Computed values

r2SCAN + Kubo-Greenwood on PBEsol geometries gives a random distribution of cobalt vacancies in cobalt disilicide (#225) (Co-site fraction 36%, overall site fraction 12.1/100, no phonons, direction-averaged) (remark: not checked against measurements) a residual resistivity ρ_0 of 104 uOhm cm and a residual electrical resistivity normalized by defect concentration of 8.6 μΩ cm per % of sites.
LDA + Kubo-Greenwood on PBEsol geometries predicts that a random distribution of molybdenum vacancies in molybdenum disilicide (#139) (Mo-site fraction 37%, overall site fraction 12.2/100, no phonons, direction-averaged) (remark: not checked against measurements; the true value may be far higher, owing to localization; the host has few or slow carriers, so it may be off severalfold; many defects may have changed form on relaxing) has a residual resistivity ρ_0 of 407 uOhm cm and a residual electrical resistivity normalized by defect concentration of 33 μΩ cm per % of sites.
PBEsol + Kubo-Greenwood gives Si randomly substituted for Nb in niobium disilicide (#180) (Nb-site fraction 37%, overall site fraction 12.2/100, no phonons, direction-averaged) (remark: not checked against measurements; the lattice partly rebuilt itself on relaxing) a residual resistivity ρ_0 of 180 uOhm cm and a residual electrical resistivity normalized by defect concentration of 15 μΩ cm per % of sites.
PBEsol + Kubo-Greenwood gives P randomly substituted for Mo in molybdenum (#229) (6.0 defects per 100 lattice sites, static lattice, directionally averaged) (remark: not checked against measurements) a residual resistivity ρ_0 of 44.1 uOhm cm and a residual electrical resistivity normalized by defect concentration of 7.4 μΩ cm per % of sites.
PBEsol + Kubo-Greenwood predicts that a random distribution of ruthenium vacancies in ruthenium monosilicide (#221) (Ru-site fraction 12%, overall site fraction 6.1/100, no phonons, direction-averaged) (remark: not checked against measurements) has a residual resistivity ρ_0 of 40.0 uOhm cm and a residual electrical resistivity normalized by defect concentration of 6.5 μΩ cm per % of sites.
r2SCAN + Kubo-Greenwood on PBEsol geometries gives randomly placed interstitial N atoms in Rh (Fm-3m) (5.8 per 100 lattice sites, atoms at rest, averaged over directions) (remark: not checked against measurements) a residual resistivity ρ_0 of 12.2 uOhm cm and a residual electrical resistivity normalized by defect concentration of 2.1 μΩ cm per % of sites.
PBEsol + Kubo-Greenwood predicts that antisite disorder in Os2Al3 (I4/mmm) (long-range order parameter 0.00, where 1 is ordered and 0 random, begun with parallel moments, atoms at rest, averaged over directions, two spin channels in parallel) (remark: not checked against measurements; spin mixing could raise it; the lattice partly rebuilt itself on relaxing; a cell changed shape, which a film might not allow) has a residual resistivity ρ_0 of 280 uOhm cm.
r2SCAN + Kubo-Greenwood on PBEsol geometries gives RuAl with an amorphous structure (generated by the melt-quench method, ionic motion neglected) (remark: this method missed its lab check on glasses; one sample is partly crystalline; a learned potential made the glass) a residual resistivity ρ_0 of 212 uOhm cm.
PBEsol + Kubo-Greenwood predicts that randomly located hydrogen interstitial defects (H_i) in tungsten disilicide (#139) (5.8 defects per 100 lattice sites, static lattice, directionally averaged) (remark: not checked against measurements; the extrapolation to zero broadening is over 20% unsure; the host has few or slow carriers, so it may be off severalfold; functionals differ widely on it) has a residual resistivity ρ_0 of 10.7 uOhm cm and a residual electrical resistivity normalized by defect concentration of 1.8 μΩ cm per % of sites.
r2SCAN + Kubo-Greenwood on PBEsol geometries gives randomly placed Pd vacancies in PdSi (Pnma) (6.2 per 100 lattice sites, or 12% of the Pd sites, atoms at rest, averaged over directions) (remark: not checked against measurements; a cell changed shape, which a film might not allow) a residual resistivity ρ_0 of 85.4 uOhm cm and a residual electrical resistivity normalized by defect concentration of 14 μΩ cm per % of sites.
LDA + Kubo-Greenwood on PBEsol geometries predicts that P randomly substituted for Cu in copper (#225) (5.8 defects per 100 lattice sites, static lattice, directionally averaged) (remark: not checked against measurements) has a residual resistivity ρ_0 of 32.0 uOhm cm and a residual electrical resistivity normalized by defect concentration of 5.5 μΩ cm per % of sites.
LDA + Kubo-Greenwood on PBEsol geometries gives Al randomly substituted for Ti in titanium aluminide (#123) (Ti-site fraction 6%, overall site fraction 2.9/100, no phonons, direction-averaged) (remark: not checked against measurements) a residual resistivity ρ_0 of 42.3 uOhm cm and a residual electrical resistivity normalized by defect concentration of 14 μΩ cm per % of sites.
PBEsol + Kubo-Greenwood predicts that W80C20 with an amorphous structure (generated by the melt-quench method, ionic motion neglected) (remark: the same calculation in r2SCAN missed its lab check on glasses; a learned potential made the glass) has a residual resistivity ρ_0 of 141 uOhm cm.
LDA + Kubo-Greenwood on PBEsol geometries gives randomly located hydrogen interstitial defects (H_i) in titanium (#194) (12.0 defects per 100 lattice sites, static lattice, directionally averaged) (remark: not checked against measurements; the extrapolation to zero broadening is over 20% unsure) a residual resistivity ρ_0 of 47.0 uOhm cm and a residual electrical resistivity normalized by defect concentration of 3.9 μΩ cm per % of sites.
r2SCAN + Kubo-Greenwood on PBEsol geometries gives Al randomly substituted for Ni in nickel monoaluminide (#221) (Ni-site fraction 6%, overall site fraction 2.8/100, no phonons, direction-averaged) (remark: not checked against measurements) a residual resistivity ρ_0 of 6.6 uOhm cm and a residual electrical resistivity normalized by defect concentration of 2.3 μΩ cm per % of sites.
LDA + Kubo-Greenwood on PBEsol geometries gives ScAl with an amorphous structure (generated by the melt-quench method, ionic motion neglected) (remark: the same calculation in r2SCAN missed its lab check on glasses; not fully relaxed; a learned potential made the glass) a residual resistivity ρ_0 of 178 uOhm cm.
PBEsol + Kubo-Greenwood predicts that Ru randomly substituted for Al in Ru2Al3 (#139) (Al-site fraction 20%, overall site fraction 12.0/100, no phonons, direction-averaged) (remark: not checked against measurements; run without spin, though such a defect may be magnetic; a cell changed shape, which a film might not allow) has a residual resistivity ρ_0 of 233 uOhm cm and a residual electrical resistivity normalized by defect concentration of 19 μΩ cm per % of sites.
PBEsol + Kubo-Greenwood predicts that RhSi with an amorphous structure (generated by the melt-quench method, ionic motion neglected) (remark: the same calculation in r2SCAN missed its lab check on glasses; the true value may be far higher, owing to localization; not fully relaxed; a learned potential made the glass) has a residual resistivity ρ_0 of 312 uOhm cm.
PBEsol + Kubo-Greenwood gives randomly placed interstitial C atoms in NiSi (Pnma) (3.1 per 100 lattice sites, begun on the site that a DFT search chose, atoms at rest, averaged over directions) (remark: not checked against measurements; the interstitials may not be on their most stable site; another site could change it twofold or more) a residual resistivity ρ_0 of 72.3 uOhm cm and a residual electrical resistivity normalized by defect concentration of 23 μΩ cm per % of sites.
LDA + Kubo-Greenwood on PBEsol geometries gives randomly placed Si atoms on Pd sites in Pd2Si (P-62m) (3.2 per 100 lattice sites, or 5% of the Pd sites, atoms at rest, averaged over directions) (remark: not checked against measurements; part may come from the host's own distortion; a cell changed shape, which a film might not allow) a residual resistivity ρ_0 of 114 uOhm cm and a residual electrical resistivity normalized by defect concentration of 36 μΩ cm per % of sites.
PBEsol + Kubo-Greenwood gives randomly placed Al vacancies in Mo3Al (Pm-3n) (6.2 per 100 lattice sites, or 25% of the Al sites, atoms at rest, averaged over directions) (remark: not checked against measurements) a residual resistivity ρ_0 of 79.7 uOhm cm and a residual electrical resistivity normalized by defect concentration of 13 μΩ cm per % of sites.
LDA + Kubo-Greenwood on PBEsol geometries gives Al randomly substituted for Zr in zirconium trialuminide (#221) (Zr-site fraction 23%, overall site fraction 5.8/100, no phonons, direction-averaged) (remark: not checked against measurements) a residual resistivity ρ_0 of 60.2 uOhm cm and a residual electrical resistivity normalized by defect concentration of 10 μΩ cm per % of sites.
PBEsol + Kubo-Greenwood gives randomly placed Ti atoms on Si sites in Ti5Si3 (P63/mcm) (6.2 per 100 lattice sites, or 17% of the Si sites, atoms at rest, averaged over directions) (remark: not checked against measurements; may be somewhat high, as the method gives the perfect crystal a resistivity too; the host has few or slow carriers, so it may be off severalfold) a residual resistivity ρ_0 of 169 uOhm cm and a residual electrical resistivity normalized by defect concentration of 27 μΩ cm per % of sites.
r2SCAN + Kubo-Greenwood on PBEsol geometries predicts that randomly placed O atoms on N sites in HfN (Fm-3m) (2.9 per 100 lattice sites, or 6% of the N sites, atoms at rest, averaged over directions) (remark: not checked against measurements) has a residual resistivity ρ_0 of 9.1 uOhm cm and a residual electrical resistivity normalized by defect concentration of 3.2 μΩ cm per % of sites.
LDA + Kubo-Greenwood on PBEsol geometries gives randomly located oxygen interstitial defects (O_i) in nickel disilicide (#225) (12.1 defects per 100 lattice sites, static lattice, directionally averaged) (remark: not checked against measurements; many defects may have changed form on relaxing; not fully relaxed) a residual resistivity ρ_0 of 204 uOhm cm and a residual electrical resistivity normalized by defect concentration of 17 μΩ cm per % of sites.
LDA + Kubo-Greenwood on PBEsol geometries gives anti-site disordering in pentatungsten trisilicide (#140) (long-range order parameter S = 0.76, with 1 fully ordered and 0 fully disordered, static lattice, directionally averaged) (remark: not checked against measurements; spin-orbit coupling, which is left out, would probably raise it) a residual resistivity ρ_0 of 146 uOhm cm.
LDA + Kubo-Greenwood on PBEsol geometries gives a random distribution of carbon vacancies in tantalum carbide (#225) (C-site fraction 12%, overall site fraction 5.8/100, no phonons, direction-averaged) (remark: not checked against measurements) a residual resistivity ρ_0 of 79.8 uOhm cm and a residual electrical resistivity normalized by defect concentration of 14 μΩ cm per % of sites.
r2SCAN + Kubo-Greenwood on PBEsol geometries predicts that Ir randomly substituted for Al in IrAl (#221) (Al-site fraction 12%, overall site fraction 6.1/100, no phonons, direction-averaged) (remark: not checked against measurements; spin-orbit coupling, which is left out, would probably raise it; a cell changed shape, which a film might not allow) has a residual resistivity ρ_0 of 211 uOhm cm and a residual electrical resistivity normalized by defect concentration of 34 μΩ cm per % of sites.
PBEsol + Kubo-Greenwood gives anti-site disordering in rhodium aluminide (#221) (long-range order parameter S = 0.00, with 1 fully ordered and 0 fully disordered, static lattice, directionally averaged) (remark: not checked against measurements; the lattice partly rebuilt itself on relaxing; a cell changed shape, which a film might not allow; not fully relaxed) a residual resistivity ρ_0 of 166 uOhm cm.
LDA + Kubo-Greenwood on PBEsol geometries predicts that Ir65C35 with an amorphous structure (generated by the melt-quench method, ionic motion neglected) (remark: the same calculation in r2SCAN missed its lab check on glasses; some light atoms bonded to each other; a learned potential made the glass) has a residual resistivity ρ_0 of 160 uOhm cm.
PBEsol + Kubo-Greenwood predicts that randomly located boron interstitial defects (B_i) in iridium (#225) (2.9 defects per 100 lattice sites, static lattice, directionally averaged) (remark: not checked against measurements; spin-orbit coupling, which is left out, would probably raise it) has a residual resistivity ρ_0 of 5.4 uOhm cm and a residual electrical resistivity normalized by defect concentration of 1.9 μΩ cm per % of sites.
r2SCAN + Kubo-Greenwood on PBEsol geometries predicts that randomly placed Si atoms on Rh sites in Rh2Si (Pnma) (6.2 per 100 lattice sites, or 9% of the Rh sites, atoms at rest, averaged over directions) (remark: not checked against measurements; the perfect host distorts too) has a residual resistivity ρ_0 of 166 uOhm cm and a residual electrical resistivity normalized by defect concentration of 27 μΩ cm per % of sites.